Calculated properties

* Ti5Si3 (P63/mcm), F trapped at a vacancy of Si, F next to 3 Ti: RPBE on rescaled r2SCAN geometries (remark: not checked against measurements) binding energy of interstitial F to the vacancy (positive if they attract, without zero-point energy) 0.26 eV, binding energy of interstitial F to the vacancy (positive if they attract, with zero-point energy from r2SCAN) 0.25 eV
* Ta₂C (P3̄m1, No. 164), F bound to the C vacancy, nearest neighbors of F: 6 Ta: RPBE on rescaled r2SCAN geometries (remark: not checked against measurements) binding energy of interstitial F to the vacancy (positive if they attract, without zero-point energy) 1.08 eV, binding energy of interstitial F to the vacancy (positive if they attract, with zero-point energy from r2SCAN) 1.14 eV